DFT results

## HgCd3S4 [Pmn21], holes
r2SCAN + spin-orbit coupling results
Seebeck coefficient at 600 K (doping 1e+18 per cm³): 674 μV/K
Seebeck coefficient at 600 K (doping 1e+19 per cm³): 476 μV/K
Seebeck coefficient at 600 K (doping 1e+20 per cm³): 283 μV/K
Seebeck coefficient at 600 K (doping 1e+21 per cm³): 115 μV/K

## orthorhombic SrGeO$_3$ [P2$_1$2$_1$2$_1$]
r²SCAN results
highest polar longitudinal frequency: 854 cm-1